Simulation summary

Formula & Space group & Theory & Result \\
\hline
monoclinic RbLiUBr$_{5}$ & C2/c, monoclinic & r²SCAN+U & principal EFG component V$_{zz}$ at the Rb site 4.17 ×10²¹ V/m²; asymmetry parameter of the electric field gradient at Rb 0.23; magnitude of C$_{Q}$(Rb) 13.5 MHz; highest-frequency Rb NQR line 6.80 MHz; principal EFG component V$_{zz}$ at the Li site 0.023 ×10²¹ V/m²; asymmetry parameter of the electric field gradient at Li 0.76 \\
Ca4SnP & P4/mmm & DFT (r2SCAN) & principal EFG component V$_{zz}$ at the P site -0.51 ×10²¹ V/m²; asymmetry parameter of the electric field gradient at P 0.00 \\
tetragonal PdCu$_{8}$ & I4/mmm, tetragonal & DFT (r2SCAN) & principal EFG component V$_{zz}$ at the Pd site 0.54 ×10²¹ V/m²; asymmetry parameter of the electric field gradient at Pd 0.00; magnitude of C$_{Q}$(Pd) 8.63 MHz; highest-frequency Pd NQR line 2.59 MHz \\
trigonal CsNaPaCl$_{6}$ & P-31c, trigonal & r²SCAN+rVV10 & principal EFG component V$_{zz}$ at the Cs site -3.42 ×10²¹ V/m²; asymmetry parameter of the electric field gradient at Cs 0.00; magnitude of C$_{Q}$(Cs) 0.284 MHz; highest-frequency Cs NQR line 0.061 MHz; principal EFG component V$_{zz}$ at the Na site 0.055 ×10²¹ V/m²; asymmetry parameter of the electric field gradient at Na 0.00 \\
trigonal Ca$_{3}$Au$_{2}$Zn$_{2}$P$_{4}$ & P-3m1, trigonal & DFT (r2SCAN) & principal EFG component V$_{zz}$ at the Zn site -0.96 ×10²¹ V/m²; asymmetry parameter of the electric field gradient at Zn 0.00; magnitude of C$_{Q}$(Zn) 2.82 MHz; highest-frequency Zn NQR line 0.847 MHz \\
Ba2GaRuO6 & Fm-3m & DFT (r2SCAN) & principal EFG component V$_{zz}$ at the Ba site 0.25 ×10²¹ V/m²; asymmetry parameter of the electric field gradient at Ba 0.00; magnitude of C$_{Q}$(Ba) 1.45 MHz; highest-frequency Ba NQR line 0.727 MHz; principal EFG component V$_{zz}$ at the Ga site -0.013 ×10²¹ V/m²; asymmetry parameter of the electric field gradient at Ga 0.00 \\
orthorhombic YMo$_{2}$SiC & Cmcm, orthorhombic & DFT (r2SCAN) & principal EFG component V$_{zz}$ at the Y site 0.91 ×10²¹ V/m²; asymmetry parameter of the electric field gradient at Y 0.69; principal EFG component V$_{zz}$ at the Mo site 9.25 ×10²¹ V/m²; asymmetry parameter of the electric field gradient at Mo 0.65; magnitude of C$_{Q}$(Mo) 4.92 MHz; highest-frequency Mo NQR line 1.38 MHz \\
ZrBeSi & P63/mmc & DFT (r2SCAN) & principal EFG component V$_{zz}$ at the Zr site -0.70 ×10²¹ V/m²; asymmetry parameter of the electric field gradient at Zr 0.00; magnitude of C$_{Q}$(Zr) 2.99 MHz; highest-frequency Zr NQR line 0.898 MHz; principal EFG component V$_{zz}$ at the Be site -0.01 ×10²¹ V/m²; principal EFG component V$_{zz}$ at the Si site 0.64 ×10²¹ V/m² \\
monoclinic Rb$_{3}$TlTh$_{2}$S$_{6}$ & C2/m, monoclinic & r²SCAN+rVV10 & principal EFG component V$_{zz}$ at the Tl site 12.7 ×10²¹ V/m²; asymmetry parameter of the electric field gradient at Tl 0.40; principal EFG component V$_{zz}$ at the Th site 18.4 ×10²¹ V/m²; asymmetry parameter of the electric field gradient at Th 0.31; magnitude of C$_{Q}$(Th) 1387 MHz; highest-frequency Th NQR line 409 MHz \\
triclinic CaV$_{2}$O$_{6}$·4H$_{2}$O & P-1, triclinic & DFT (r2SCAN) & principal EFG component V$_{zz}$ at the Ca site -1.44 ×10²¹ V/m²; asymmetry parameter of the electric field gradient at Ca 0.97; magnitude of C$_{Q}$(Ca) 1.42 MHz; highest-frequency Ca NQR line 0.274 MHz \\
BiZnF5 & P21/c & DFT (r2SCAN) & principal EFG component V$_{zz}$ at the Bi site -20.5 ×10²¹ V/m²; asymmetry parameter of the electric field gradient at Bi 0.60; magnitude of C$_{Q}$(Bi) 209 MHz; highest-frequency Bi NQR line 33.8 MHz; principal EFG component V$_{zz}$ at the Zn site 4.46 ×10²¹ V/m²; asymmetry parameter of the electric field gradient at Zn 0.50 \\
rhombohedral TiTa$_{3}$Fe$_{8}$ & R3m, rhombohedral & DFT (r2SCAN) & principal EFG component V$_{zz}$ at the Ti site 0.14 ×10²¹ V/m²; asymmetry parameter of the electric field gradient at Ti 0.00; magnitude of C$_{Q}$(Ti) 0.810 MHz; highest-frequency Ti NQR line 0.173 MHz \\